Computed values

perovskite SrZrO3 with 1 Mg for Zr and 1 W for Zr in 8 formula units, lowest arrangement found, stress-free, space group P-1, pseudocubic axes a ≤ b ≤ c, single domain at 0 K and fixed strain by r2SCAN+rVV10 with PBEsol's Born charges and ε∞ (remark: not checked against measurements) => dielectric constant along b between fields of ±1 MV/cm 44.2, induced dielectric polarization P<sub>ind</sub> (E ∥ b, 1 MV/cm) 3.82 μC/cm2, b-axis energy storage density (ESD) at 1 MV/cm 1.88 J/cm³
a-In-Zn-O (cation ratio In:Zn = 1:1), O atom (bonded to 2 In and 2 Zn; 3.51 Å from the defect) at an O vacancy (charge 0; the missing O was bonded to 4 In; nearest metals In at 1.4 Å, In at 2.0 Å, In at 2.4 Å, In at 2.5 Å and Zn at 3.3 Å) by LAK on r2SCAN geometries (remark: such values missed their lab check; a learned potential made the glass) => ¹⁷O C_Q 1.84 MHz